Calculated properties

We ran r2SCAN+rVV10 with HSE06 band edges on a Nb(110)/LaScO3(001) Schottky contact, coincidence cell 2 (remark: this method failed a lab check: a barrier's change between two metals on one substrate) and found that its electron barrier is 1.47 eV and its hole barrier is 4.37 eV.
We ran r2SCAN+rVV10 on Pd(111)/Al2O3(0001) (corundum type) (remark: this method failed a lab check: a work of adhesion's change between two substrates) and found that its work of separation is 1.31 J/m², its work of adhesion (at most twice the metal's surface energy) is 1.31 J/m² and its contact angle is 108 degrees. Measurements on Pd on Al2O3 (α) find a work of adhesion of 1.52 J/m² ((0001) face, liquid metal, in vacuum, sessile drop contact angle).